Simulation summary

HSE06 hybrid DFT run on Ti2AgAl3 in C2/m, Cu substituting for Ag, 1 in 6 finished: substitutional energy = -0.28 eV
r2SCAN meta-GGA run on Cr3Si-type triniobium aluminide, rhodium-for-niobium substitution (RhNb), 1 of 24 replaced finished: substitutional energy = -1.31 eV